Simulation summary

Mn2RuSn intermetallic in I-4m2, (101) face, top layer half a layer of Mn, then Mn and Ru by r²SCAN -> work function 3.81 eV
niobium tetratelluride(100) in P4/ncc, top layer 2 Te, then Te by r2SCAN+rVV10 -> work function 3.91 eV
calcium iridium germanide (Ca3Ir4Ge4) in I-43m, (110) face, top layer CaIr2Ge2, then Ir by r²SCAN -> work function 3.89 eV
praseodymium aluminum nitride (Pr3AlN) in Pm-3m, (100) face, top layer Pr2N, then PrAl by r2SCAN+rVV10 -> work function 2.99 eV
europium rhodium boride (Eu2Rh5B4) in Fmmm, (010) face, top layer half a layer of Eu2Rh, then 2 B by r²SCAN -> work function 2.84 eV
V7Al45 intermetallic in C2/m, (001) face, top layer Al, then 2 Al and 3 Al by r²SCAN -> work function 4.16 eV
titanium tantalum oxide (Ti5TaO12) in C2/m, (110) face, top layer O, then O and 2 Ti by r²SCAN -> work function 4.07 eV
ErZn2 in Imma, (011) surface, ending in ErZn over Zn by r²SCAN -> work function 3.48 eV
YNi4In intermetallic in F-43m, (111) face, top layer In, then Ni by r²SCAN -> work function 4.46 eV
cobalt aluminum silicide (Co3Al2Si3) in P-1, (001) face, top layer Si, then Co and Si by r²SCAN -> work function 4.92 eV
CoAl6 intermetallic in Cmcm, (110) face, top layer Al, then 2 Al by r²SCAN -> work function 4.38 eV
ScZr2 in Cmcm, (100) surface, ending in Sc over Zr by r²SCAN -> work function 3.09 eV
barium tin oxide (Ba4Sn2O) in P21/m, (110) face, top layer Ba, then Ba and Sn by r²SCAN -> work function 2.03 eV
praseodymium vanadium germanide (PrVGe3) in P63/mmc, (0001) face, top layer V, then PrGe3 by r²SCAN -> work function 3.34 eV
Zr6FeGa2 in P-62m, (0001) surface, ending in Zr3Fe over Zr3Ga2 by r²SCAN -> work function 3.20 eV
strontium rhodium iridium antimonide (Sr2Rh3IrSb4) in P-4m2, (100) face, top layer SrRh2Sb2, then SrRhIrSb2 by r²SCAN -> work function 3.88 eV